First-principles data

When tetragonal Au2BrRb3 (I4/mmm, tetragonal) is calculated with DFT (r2SCAN), the bulk modulus is 12 GPa.
We ran r2SCAN+rVV10 on rhombohedral ordered ZnTe0.2Se0.8 (R3m, rhombohedral) and found that its net magnetic moment is 0.00 μB per atom.
When NaGeSbTe3 (P3m1) is calculated with G0W0 from r2SCAN, the calculated excess of the least direct gap over the band gap by G0W0, before the exciton is 0.16 eV.
We ran DFT (r2SCAN) on F3MgTl fluoroperovskite and found that its shear modulus is 42 GPa and its Young's modulus is 108 GPa.
When the (001) surface of tetragonal AlCoFe4 (P4/mmm, tetragonal) is calculated with DFT (r2SCAN), the surface energy is 2.04 J/m².
When rhombohedral OSc2Sr (R-3m, rhombohedral) is calculated with DFT (r2SCAN), the net magnetic moment is 0.00 μB per atom.
We ran PBEsol+DMFT at 600 K, paramagnetic on rhombohedral HfN4Ti3 (R-3m, rhombohedral) (double counting: following, bands: pbesol, kelvin: 600) and found that its paramagnet's gap by DMFT is 0.0 eV, its mass enhancement by DMFT is 1.18, its electronic heat capacity coefficient γ by DMFT, per formula unit is 8.1 mJ/(mol K²), its lasting local moment by DMFT is 0.10 μB and its instantaneous local moment by DMFT is 1.431 μB.
We ran DFT (r2SCAN) on tetragonal Cu2GaLaZn (P4/nmm, tetragonal) (no spin) and found that its density is 7.32 g/cm³, its cohesive energy is 3.57 eV/atom and its states at Fermi level is 0.61 per eV per atom.
We ran hybrid DFT (HSE06) on In2GeSe (I-42d) and found that its calculated least direct gap is 0.41 eV.
When tetragonal AgAlGeTe4 (I-4, tetragonal) is calculated with hybrid DFT (HSE06), the calculated least direct gap is 1.73 eV and the calculated band gap with spin-orbit coupling is 0.96 eV.
We ran DFT (r2SCAN) on the (010) surface of monoclinic KO3RbSi (C2/m, monoclinic) and found that its surface energy is 0.32 J/m².
We ran r2SCAN+rVV10 on rhombohedral AsBa2Cl (R-3m, rhombohedral) and found that its shear modulus is 18 GPa and its Young's modulus is 44 GPa.
We ran derived from DFT (r2SCAN) on Cs2SO4 (Pnma) and found that its band gap of the r2SCAN run from which G0W0 starts is 6.04 eV.
When tetragonal BiIn2Se (I41/amd, tetragonal) is calculated with r2SCAN+rVV10, the density is 7.84 g/cm³, the energy above competing phases is 45 meV/atom, the cohesive energy is 2.92 eV/atom and the states at Fermi level is 0.28 per eV per atom.
We ran DFT (r2SCAN) on orthorhombic MnPaSi (Pnma, orthorhombic) and found that its formation energy is -0.47 eV per atom.
When the (110) surface of Mn5CuGa4 (P4/mmm) is calculated with DFT (r2SCAN), the surface energy is 1.31 J/m².